First-principles data

crystal; space group; system; functional; remark; result; measured
CoTa2; I4/mcm; -3% isotropic strain within the (001) plane; BEEF-vdW; -; lowest optical phonon frequency at Γ (imaginary shown as negative) 106.8 cm^-1; -
CrMo2W; F-43m; -0.75% isotropic strain within the (001) plane; LDA; -; V/N 14.0 Å3/atom; -
MnV3; Cmmm; -; HSE03; -; theoretical E_gap 0.00 eV; -
Ag3Co2Ti3; P-62m; -; PET-OMat-S (machine-learned potential); -; V/N 15.3 Å3/atom; -
scheelite-type yttrium orthovanadate; -; +1% [001] uniaxial strain; PBE0; -; theoretical minimum direct energy gap 5.161 eV; unstrained YVO4 (I41/amd): band gap = 3.8 eV
Ga4Ta3HfSb4; I4mm; -; OFR2; -; formation energy -0.22 eV atom⁻¹; -
ZnK3F6; P-1; -3% isotropic strain within the (001) plane; PBEsol; doubtful: a missing or small moment may come from starting with too little spin, or none; average DOS within approximately ±0.2 eV of the Fermi level 1.000 states/eV per atom; -
Pd2Pt; Cmcm; -; EAM (force field); -; lowest optical phonon frequency at Γ (imaginary shown as negative) 101.2 cm^-1; -
RuNb3; Pm-3n; -; r2SCAN; -; electrical resistivity at 300 K 28.1 μΩ·cm; -
PbTi2; P63/mmc; -; HSE06; -; lowest optical phonon frequency at Γ (imaginary shown as negative) 62.78 cm^-1; -
Ga3AlZn2O8; R-3m; -; PBEsol; -; V/N 10.1 Å3/atom; -
AlMoNb4; P4/mmm; -; LDA; -; average DOS within approximately ±0.2 eV of the Fermi level 0.562 states/eV per atom; -